DFT results

crystal	space group	case	functional	remark	result
cadmium iodide (CdI2)	-	sheet	rSCAN	-	valence band maximum below the vacuum level 6.63 eV
Ta4AsBr	P4mm	-	PBE	-	density of states N(E) averaged over approximately EF ± 0.2 eV 0.677 states/eV per atom
ZrRuN2	R-3m	+3% uniaxial strain along [11-20]	SevenNet-0+D3(BJ) (machine-learned potential)	-	lowest Γ-point phonon frequency excluding acoustic modes (imaginary reported as negative) -164.3 1/cm
In2GaAlO6	R3	at 5 GPa	MACE-MPA-0+D3(BJ) (machine-learned potential)	-	V/N 10.5 Å³/atom
rhombohedral magnesium cadmium zinc sulfide (MgCdZn4S6)	R3m, rhombohedral	biaxially strained by -0.5% in the (11-20) plane	LDA	-	directional harmonic mean hole mass ⟨1/mh*⟩⁻¹ 0.551 m₀; E(ε) − E(0) 0.463 meV atom⁻¹; half-trace of the in-plane stress tensor (compression negative) -0.624 GPa
PbSiCSn	P3m1	-	LDA	doubtful	density of states N(E) averaged over approximately EF ± 0.2 eV 0.309 states/eV per atom
trigonal Ga2NP	P3m1, trigonal	-	PBE+D4	-	density of states N(E) averaged over approximately EF ± 0.2 eV 0.080 states/eV per atom
yttrium(III) selenide (Y2Se3)	-	sheet	HSE06@PBE	-	calculated energy gap 3.01 eV
trigonal tin zirconium selenide (Sn4ZrSe10)	P-3m1, trigonal	-	rVV10	doubtful: it includes the strain energy of another functional's geometry	heat of formation -0.49 eV atom⁻¹
o-diphosphorus pentoxide	-	-	PBEsol	-	electron effective mass m* 0.55 m₀
orthorhombic copper cobalt germanide (CuCo2Ge2)	Pmma, orthorhombic	biaxially strained by -0.8% in the (100) plane	PBE	-	V/N 12.8 Å³/atom
Mn2NiGaN	P4/mmm	+5.4% shear strain between [001] and [100]	PBEsol	-	net magnetization 0.65 μB/atom
WO3	Pm-3m	-0.8% biaxial strain in the (110) plane	WC	-	E(ε) − E(0) 2.575 meV atom⁻¹; half-trace of the in-plane stress tensor (compression negative) -3.740 GPa
trigonal ordered Si0.5Sn0.5	P-3m1, trigonal	-	PBEsol	-	V/N 26.5 Å³/atom
tetragonal ordered RuGe0.5Si0.5	P4/mmm, tetragonal	biaxially strained by +2% in the (110) plane	PBE	-	density of states N(E) averaged over approximately EF ± 0.2 eV 0.178 states/eV per atom; mean carrier speed at the Fermi energy 7.457 10⁵ m/s; E(ε) − E(0) 9.943 meV atom⁻¹; half-trace of the in-plane stress tensor (compression negative) 5.478 GPa
trigonal iridium nickel silicide (IrNi2Si6)	P-3m1, trigonal	-	SCAN	-	V/N 13.7 Å³/atom